Simulation summary

| Formula | Symmetry | Case | Method | Remark | IP [eV] | observed |
|---|---|---|---|---|---|---|
| dibismuth tritelluride | - | isolated sheet | PBEsol | - | 5.5 | - |
| cubic CsO4Cl (110) | - | d_slab = 8.6 Å | PBE0@PBE | doubtful: the cell's symmetry or starting geometry may have kept it from a lower structure | 8.4 | - |
| TlCsClI (110) | #99 | d_slab = 6.8 Å | r2SCAN | - | 5.1 | - |
| 2H-zinc monosulfide (10-10) | - | d_slab = 6.5 Å | LDA | - | 6.1 | ZnS (phase not stated): ionisation energy 7.5 eV |
| caesium triiodide (001) | #62 | d_slab = 10.1 Å | LDA | - | 6.1 | - |
| wurtzite aluminium nitride (11-20) | - | d_slab = 6.3 Å | r2SCAN+D4 | - | 6.0 | AlN (P63mc): ionisation energy 9.5 eV (air-exposed epitaxial film, unchanged after sputter and anneal, synchrotron ARUPS) |
| YSeH | P-6m2 | (11-20) surface, 9.5 Å film | HSE06@PBE | - | 5.2 | - |
| GaSc2N3 (010) | #71 | d_slab = 4.5 Å | PBEsol | - | 4.0 | - |
| germanium(II) telluride | - | neutral Te monovacancy in a sheet, 36-atom supercell | LAK | - | 3.9 | - |
| Al3P2As (010) | #44 | d_slab = 5.9 Å | HSE06@PBE | - | 5.8 | - |
| güggenite (Cu2MgO3) | - | (100) surface, d_slab = 8.1 Å | PBE | - | 4.6 | - |
| CdZn4Te5 | R3m | (11-20) surface, 6.5 Å film | PBEsol | - | 5.2 | - |
| Al2Ga3P2As3 (11-20) | #160 | d_slab = 6.0 Å | PBE | - | 5.3 | - |
| HfTiO4 | P21212 | (010) surface, 7.6 Å film | rev-vdW-DF2 | - | 6.7 | - |
| BiSbSeTe2 | - | sheet | PBE+D3(BJ) | - | 4.5 | - |
| hafnium zirconate (010) | #59 | d_slab = 7.2 Å | LDA | - | 6.3 | - |
| zinc silicon nitride (11-20) | #160 | d_slab = 9.2 Å | HSE06@PBE | - | 6.4 | - |
| hafnium oxysulfide (001) | #198 | d_slab = 8.5 Å | PW91 | - | 5.1 | - |
| Al3InN4 (010) | #8 | d_slab = 8.0 Å | PBEsol | - | 5.5 | - |
| Cd2MgS3 (100) | #31 | d_slab = 6.1 Å | PBEsol | - | 6.0 | - |
| 3C-SiC | F-43m | (110) surface, 9.3 Å film, hydrogen-capped | HSE06@PBE | - | 5.7 | - |
| Al3YN4 (100) | #12 | d_slab = 19.8 Å | HSE06@PBE | - | 4.4 | - |
| Sb2SeTe2 | #160 | isolated sheet, layer count 3 | PBE+D3(BJ) | doubtful | 5.3 | - |
| AlIn2P2As (11-20) | #156 | d_slab = 8.3 Å | PBEsol | - | 5.3 | - |
| TiHf3O8 (010) | #71 | d_slab = 10.0 Å | LDA | - | 7.5 | - |
| InGa2Sb3 | Imm2 | (100) surface, 6.6 Å film | PBEsol | - | 4.6 | - |
| SiGe | Imm2 | (100) surface, 3.9 Å film, hydrogen-capped | PBEsol | - | 5.0 | - |
| beta-GaSe | P63/mmc | sheet, 1 layer | PBE0@PBE | - | 6.7 | GaSe (phase not stated): ionisation energy 5.4 eV |
| GaInSbAs (11-20) | #156 | d_slab = 6.4 Å | LDA | - | 5.1 | - |
| alpha-cristobalite silicon(IV) oxide (001) | #92 | d_slab = 7.1 Å | RPBE | - | 8.1 | SiO2 (amorphous): ionisation energy 9.4 eV |
| NaCl-type barium monosulfide (001) | - | d_slab = 12.9 Å | HSE06@PBE | - | 4.9 | BaS (cubic, Fm-3m): ionisation energy 4.9 eV (298 K, photoelectric threshold) |
| HfSnO4 | Cmmm | (100) surface, 6.7 Å film | rSCAN | - | 8.1 | - |